Simulation summary

compound & functional & Ir-Si bond length in the first product (bond formed by the reaction) [angstrom] & Mayer bond index for the Ir-Si bond formed in the first product & partial atomic charge (Hirshfeld) on Ir in product 1 [e] & bond length d_H-H (new bond in product 2) [angstrom] & Mayer bond order of the new H-H bond in the second product \\
\hline
IrH(CO)4 + SiH4 → Ir(SiH3)(CO)4 + H2 (silylation, gas phase) & ωB97X-D3(BJ) & 2.44 & 0.76 & -0.03 & 0.76 & 1.00 \\